First-principles data

Li6Cu4P5 (I-4) (wavelength: 633, thickness: 10) was studied in PBEsol, for the best-conducting or the mean polarisation, where its energy of the first plasmon for the polarisation of highest conductivity or averaged over polarisations equals 2.46 eV.

YCo2Si2 (I4/mmm) was studied in r2SCAN, for the best-conducting or the mean polarisation (remark: above a zero of ε1 at 1.96 eV that is too damped to count), where its energy of the first plasmon for the polarisation of highest conductivity or averaged over polarisations equals 17.42 eV.

Mg2PdIn2 (P4/mmm) (wavelength: 633, thickness: 10) was studied in r2SCAN, for the best-conducting or the mean polarisation, where its energy of the first plasmon for the polarisation of highest conductivity or averaged over polarisations equals 11.77 eV.

Within r2SCAN, for the best-conducting or the mean polarisation, BaPbSn4 (P6/mmm) is found to have an energy of the first plasmon for the polarisation of highest conductivity or averaged over polarisations of 11.77 eV.

Th3CdC (Pm-3m) was studied in r2SCAN, for the best-conducting or the mean polarisation, where its energy of the first plasmon for the polarisation of highest conductivity or averaged over polarisations equals 9.12 eV.

KTcO3 (Pm-3m) was studied in r2SCAN, for the best-conducting or the mean polarisation, where its energy of the first plasmon for the polarisation of highest conductivity or averaged over polarisations equals 2.26 eV.

HfZrSiCl2 (P3m1) was studied in r2SCAN+rVV10, for the best-conducting or the mean polarisation, where its energy of the first plasmon for the polarisation of highest conductivity or averaged over polarisations equals 5.23 eV.

RbK7ZnSn (P3m1) (wavelength: 633, thickness: 10) was studied in r2SCAN, for the best-conducting or the mean polarisation, where its energy of the first plasmon for the polarisation of highest conductivity or averaged over polarisations equals 2.28 eV.

Hg4ZrCl5 (Cmmm) (wavelength: 633, thickness: 10) was studied in r2SCAN+rVV10, for the best-conducting or the mean polarisation, where its energy of the first plasmon for the polarisation of highest conductivity or averaged over polarisations equals 3.16 eV.

Within r2SCAN, for the best-conducting or the mean polarisation, PdAsS (Pmn21) (wavelength: 517, thickness: 200) is found to have an energy of the first plasmon for the polarisation of highest conductivity or averaged over polarisations of 19.77 eV.

Within PBEsol, for the best-conducting or the mean polarisation, BaGe2F (P4/nmm) (wavelength: 633, thickness: 10) is found to have an energy of the first plasmon for the polarisation of highest conductivity or averaged over polarisations of 8.91 eV and a photon energy for an interband contribution of 1 to the imaginary permittivity (light polarized along the best-conducting direction or polarization-averaged) of 0.43 eV.

Within PBEsol, for the best-conducting or the mean polarisation, CaPdP (P-6m2) (wavelength: 800, thickness: 10) is found to have an energy of the first plasmon for the polarisation of highest conductivity or averaged over polarisations of 3.54 eV and a photon energy for an interband contribution of 1 to the imaginary permittivity (light polarized along the best-conducting direction or polarization-averaged) of 0.61 eV.

NbMoTe (P4/nmm) (wavelength: 633, thickness: 10) was studied in r2SCAN, for the best-conducting or the mean polarisation, where its energy of the first plasmon for the polarisation of highest conductivity or averaged over polarisations equals 22.00 eV.

URu3C (Pm-3m) (wavelength: 633, thickness: 10) was studied in PBEsol, for the best-conducting or the mean polarisation (remark: above a zero of ε1 at 1.36 eV that is too damped to count), where its energy of the first plasmon for the polarisation of highest conductivity or averaged over polarisations equals 12.61 eV.

KNb2O5 (I41/amd) (wavelength: 633, thickness: 10) was studied in PBEsol, for the best-conducting or the mean polarisation, where its energy of the first plasmon for the polarisation of highest conductivity or averaged over polarisations equals 1.50 eV.

Within r2SCAN, for the best-conducting or the mean polarisation, LiCaTl (P-6m2) is found to have an energy of the first plasmon for the polarisation of highest conductivity or averaged over polarisations of 4.57 eV.